* wurtzite-stannite Cu2MnSiSe4: r2SCAN+rVV10 ΔHf -0.50 eV per atom
* BaPbAu4S4 (C2): optB86b-vdW ΔHf -0.60 eV per atom
* NiV2S4 (C2/m, monoclinic): r²SCAN ΔHf -1.02 eV per atom
* EuCuAs (I4_1md, tetragonal): PBE ΔHf -0.84 eV per atom
* Ir5Pd2P3 (Cmcm, orthorhombic): r²SCAN ΔHf -0.46 eV per atom
* V4Al (I4/mmm), no spin: r²SCAN ΔHf -0.12 eV per atom
* HoScO2Cl2 (P2_1/m, monoclinic): r2SCAN+rVV10 ΔHf -3.41 eV per atom
* Cs3Hg13 (Fm-3m): r²SCAN ΔHf -0.14 eV per atom
* BiAuF6 (C2/c, monoclinic): r²SCAN ΔHf -1.86 eV per atom
* Ba2InSbO6 (Fm-3m): r2SCAN+rVV10 ΔHf -2.50 eV per atom
* TcRhGeAs (P2_1/m, monoclinic): PBEsol ΔHf -0.38 eV per atom
* Y2TiB4N (P6_3/mmc, hexagonal): r²SCAN ΔHf -1.03 eV per atom
* U2O3 (P-4m2, tetragonal): r²SCAN ΔHf -3.13 eV per atom
* HgCdPCl2 (C2/m, monoclinic): r²SCAN ΔHf -0.81 eV per atom
* Cs3Fe4F12 (Cm, monoclinic): r2SCAN+rVV10 ΔHf -2.68 eV per atom
* Co3Rh3Ga2B (P-62m, hexagonal): r²SCAN ΔHf -0.27 eV per atom
* NiFe3V2O8 (C2/m, monoclinic): r²SCAN ΔHf -1.95 eV per atom
* Na5Zr2S3 (P-6m2, hexagonal): r²SCAN ΔHf -1.03 eV per atom
* (NH4)2S4 (C2, monoclinic): r2SCAN+rVV10 ΔHf -0.29 eV per atom; vs measured: NH4S2 (phase not stated): formation enthalpy -34.5 kcal/mol
* SrAu2GeSe4 (I222): r2SCAN+rVV10 ΔHf -0.71 eV per atom
* Sr2Ca3Mn3O12 (I4mm, tetragonal): r²SCAN ΔHf -2.49 eV per atom
* CsSrBrCl2 (P4_2/mcm, tetragonal): r2SCAN+rVV10 ΔHf -2.54 eV per atom
* AuVS2 (P6_3/mmc, hexagonal): r²SCAN ΔHf -0.83 eV per atom
* GaRuO4 (P2_1/c, monoclinic): r²SCAN ΔHf -1.47 eV per atom